## amino-functionalized (001) facet of monoclinic-phase HfO$_{2}$, carrying 3.8 NH$_{2}$ bridges and 3.8 OH bridges per nm², intact adsorbed HCOOH, adsorption density 0.95 nm⁻²
r2SCAN on r2SCAN+rVV10 geometries results
remark: the surface is metastable, as it has a lower form; at best metastable, as a reacted form is lower
adsorption-induced vacuum level shift ΔE$_{vac}$ (relative to the surface without adsorbate): -0.30 eV

## hydroxylated monoclinic ZrO2(-111), with 4.5 bridging OH per nm², intact adsorbed Ru(EtCp)2, coverage 0.75 per nm²
r2SCAN on r2SCAN+rVV10 geometries results
adsorption-induced vacuum level shift ΔE$_{vac}$ (relative to the surface without adsorbate): -0.28 eV

## SiO$_{2}$(101) (α-cristobalite, single SiOH: 4.9 nm⁻²), intact adsorbed BI3, adsorption density 0.61 nm⁻²
r2SCAN on r2SCAN+rVV10 geometries results
adsorption-induced vacuum level shift ΔE$_{vac}$ (relative to the surface without adsorbate): 0.32 eV

## wurtzite ZnO(10-10) face after fluorination to 11.9 F atoms per nm², reacted AlCl3 (split into AlCl2 (on F and O) and Cl (on Zn)), adsorption density 0.75 nm⁻²
r2SCAN on r2SCAN+rVV10 geometries results
remark: the surface is metastable, as it has a lower form; other products may be lower
adsorption-induced vacuum level shift ΔE$_{vac}$ (relative to the surface without adsorbate): 0.06 eV